hexagonal HfV$_{2}$B$_{6}$ (P6/mmm) by SevenNet-l3i5 (machine-learned potential) => formation enthalpy -0.79 eV atom⁻¹
monoclinic Ba$_{2}$Sc$_{2}$CuAgSe$_{6}$ (Pm) by PBEsol => formation enthalpy -1.48 eV atom⁻¹
tetragonal Pd$_{5}$Au$_{4}$Bi (P4/mmm) by r2SCAN => formation enthalpy -0.12 eV atom⁻¹
tetragonal TaB$_{2}$ (I4$_{1}$/amd) by N12 (remark: doubtful: it includes the strain energy of another functional's geometry) => formation enthalpy -0.82 eV atom⁻¹ [observed: TaB2 (hexagonal, P6/mmm): formation enthalpy -52 kcal/mol]
rhombohedral MgGa$_{2}$Te$_{4}$ (R$\bar{3}$m), two-dimensional (2D) nanosheet, number of layers: 1 by rVV10 => formation enthalpy -0.38 eV atom⁻¹
trigonal Y$_{4}$Cu$_{3}$AgSe$_{8}$ (P3m1) by HSE06 => formation enthalpy -1.46 eV atom⁻¹
monoclinic Sn$_{2}$BiSbTe$_{5}$ (Cm) by PBEsol => formation enthalpy -0.17 eV atom⁻¹
orthorhombic Mg$_{2}$Rh$_{3}$In (Cmmm) by HSE06 (remark: doubtful: it includes the strain energy of another functional's geometry) => formation enthalpy -0.70 eV atom⁻¹
Sc3ZnN (Imma) by optB88-vdW (remark: doubtful: it includes the strain energy of another functional's geometry) => formation enthalpy -1.10 eV atom⁻¹
Ag2In2SSe3 (C2) by PBEsol => formation enthalpy -0.39 eV atom⁻¹
tetragonal Ta$_{5}$Rh$_{4}$Pt (P4/mmm) by PBEsol => formation enthalpy -0.52 eV atom⁻¹
monoclinic LaY$_{5}$Sb$_{6}$ (C2/m) by r2SCAN => formation enthalpy -1.43 eV atom⁻¹
Sn2Si3Ge2C (Pm) by HSE06 (remark: doubtful: it includes the strain energy of another functional's geometry) => formation enthalpy 0.34 eV atom⁻¹
Ba4Sb3As (P1) by r2SCAN => formation enthalpy -1.18 eV atom⁻¹
Ca2Ag2Al3Ga3 (C2) by PET-MAD-S 1.6 (machine-learned potential) => formation enthalpy -0.39 eV atom⁻¹
trigonal PdAuIn$_{2}$ (P$\bar{3}$m1) by r2SCAN => formation enthalpy -0.41 eV atom⁻¹
monoclinic SnGeS$_{3}$ (P2$_{1}$/c) by r2SCAN+rVV10 => formation enthalpy -0.51 eV atom⁻¹
Cu2In2S3Te (C2) by HSE06 => formation enthalpy -0.56 eV atom⁻¹
Ru2Co2CuAl5 (P4/mmm) by HSE06 (remark: doubtful: it includes the strain energy of another functional's geometry) => formation enthalpy -0.60 eV atom⁻¹
rhombohedral GaAlP$_{2}$ (R$\bar{3}$m) by SG4 => formation enthalpy -0.23 eV atom⁻¹
tetragonal Hg$_{3}$ZnTe$_{4}$ (I$\bar{4}$2m) by r2SCAN => formation enthalpy -0.29 eV atom⁻¹
orthorhombic Ti$_{4}$Fe$_{2}$As$_{3}$ (Amm2) by PET-OMat-S (machine-learned potential) => formation enthalpy -0.72 eV atom⁻¹
monoclinic MnRu$_{4}$Ir (Pm) by r2SCAN (remark: doubtful: it includes the strain energy of another functional's geometry) => formation enthalpy 0.04 eV atom⁻¹
CoPtCu (I4mm) by HSE06 (remark: doubtful: it includes the strain energy of another functional's geometry) => formation enthalpy -0.20 eV atom⁻¹